Simulation summary

When the reaction O-H* + WF6 → O-WF5* + HF at a full inhibitor layer of acetic acid (bound by AcOH + OH* → C2H3O2* + H2O; 3.4 per nm²), less one molecule per cell, on a-SiO2 slab with 4.1 surface OH per nm² (10 Pa gas pressure, 1.45 nm² cell) is calculated with transition-state theory on optB88-vdW//r2SCAN+rVV10 (remark: not checked against measurements; one patch of a glass that a learned potential made; the slab has a lower form; with estimated vibrations), the Arrhenius E_a of the reaction from the adsorbed state at 400 °C is 0.87 eV, the log10(k/s⁻¹) from the adsorbed state at 400 °C is 5.4, the log10 of the reverse rate constant in s⁻¹ at 400 °C is 6.2 and the log10 of the reactive sticking probability at 400 °C is -7.2.
We ran transition-state theory on rev-vdW-DF2//r2SCAN+rVV10 on the reaction O-H* + MoOF4 → O-MoOF3* + HF on TiN(111) capped by 1 ML O in the next-layer N positions, with one in three O bearing H (10 Pa gas pressure, 0.93 nm² cell) (remark: this method missed its lab check on sticking probabilities; crowded by its periodic images; the adsorbed molecule is an ion; with estimated vibrations) and found that its Arrhenius E_a of the reaction from the adsorbed state at 250 °C is 0.29 eV and its log10(k/s⁻¹) from the adsorbed state at 250 °C is 9.6.
When the reaction toluidine → C7H8N* + H* (by N-H scission, opening one of the surface's Si-N bonds; toluidine = p-toluidine) on amorphous Si3N4 with surface densities of 4.3 NH2 and 4.3 NH per nm² (10 Pa gas pressure, 1.16 nm² cell) is calculated with transition-state theory on r2SCAN+rVV10 (remark: this method missed its lab check on sticking probabilities; its edge-sharing tetrahedra may be unusually reactive; one patch of a glass that a learned potential made; the slab has a lower form), the Arrhenius E_a of the reaction from the adsorbed state at 250 °C is 1.52 eV, the log10 A (s⁻¹), reaction from the adsorbed state, 250 °C is 12.0, the log10(k/s⁻¹) from the adsorbed state at 250 °C is -2.6, the log10 of the reverse rate constant in s⁻¹ at 250 °C is -5.9 and the log10 of the reactive sticking probability at 250 °C is -13.0.
When the reaction HfCl4 → HfCl3* + Cl* at a full inhibitor layer of trichloro(propyl)silane (bound by Si(nPr)Cl3 → SiC3H7Cl* + 2 Cl*; 1.3 per nm²) on bare Ru(0001) (1.57 nm² cell, gas at 10 Pa) is calculated with transition-state theory on optB88-vdW//r2SCAN+rVV10 (remark: not checked against measurements; a higher saddle may lie on the way; the inhibitors move aside, over an unknown barrier; with estimated vibrations), the Arrhenius E_a of the reaction from the adsorbed state at 250 °C is 0.43 eV, the log10(k/s⁻¹) from the adsorbed state at 250 °C is 8.9, the log10 of the reverse rate constant in s⁻¹ at 250 °C is 5.3 and the log10 of the gross forward rate per site in s⁻¹ at 250 °C, not corrected for the reverse reaction is 4.1.
We ran transition-state theory on rev-vdW-DF2//r2SCAN+rVV10 on the reaction Hf(NMe2)4 → C8H23HfN4* + H* (by C-H scission; Hf(NMe2)4 = tetrakis(dimethylamido)hafnium) at a full inhibitor layer of trimethylamine (bound by NMe3 → C3H8N* + ½ H2; 3.4 per nm²), less one molecule per cell, on bare W(110) surface (10 Pa gas pressure, 1.48 nm² cell) (remark: not checked against measurements; with estimated vibrations) and found that its Arrhenius E_a of the reaction from the adsorbed state at 250 °C is 0.87 eV, its log10(k/s⁻¹) from the adsorbed state at 250 °C is 0.1, its log10 of the reverse rate constant in s⁻¹ at 250 °C is -0.1 and its log10 of the reactive sticking probability at 250 °C is -13.0.
We ran transition-state theory on optB88-vdW//r2SCAN+rVV10 on the reaction O-H* + MoCl5 → O-MoCl4* + HCl at a full inhibitor layer of CF3COOH (bound by CF3COOH + OH* → C2O2F3* + H2O; 3.6 per nm²) on amorphous Al2O3 with 7.2 OH per nm² (1.11 nm² cell, gas at 10 Pa) (remark: not checked against measurements; one patch of a glass that a learned potential made; the slab has a lower form; with estimated vibrations) and found that its Arrhenius E_a of the reaction from the adsorbed state at 400 °C is 2.13 eV, its log10(k/s⁻¹) from the adsorbed state at 400 °C is -2.7, its log10 of the reverse rate constant in s⁻¹ at 400 °C is 5.6 and its log10 of the reactive sticking probability at 400 °C is -15.7.
When the reaction O-H* + MoCl5 → O-MoCl4* + HCl at a full inhibitor layer of bis(dimethylamino)dimethylsilane (bound by SiMe2(NMe2)2 + H* → SiC4H12N* + C2H7N; 1.7 per nm²) on a-HfO2 slab with 6.7 surface OH per nm² (10 Pa gas pressure, 1.19 nm² cell) is calculated with transition-state theory on r2SCAN+rVV10 (remark: not checked against measurements; from a constrained structure, not a true saddle; one patch of a glass that a learned potential made; with estimated vibrations), the Arrhenius E_a of the reaction from the adsorbed state at 400 °C is 0.17 eV, the log10 A (s⁻¹), reaction from the adsorbed state, 400 °C is 10.7, the log10(k/s⁻¹) from the adsorbed state at 400 °C is 9.5 and the log10 of the reactive sticking probability at 400 °C is -2.5.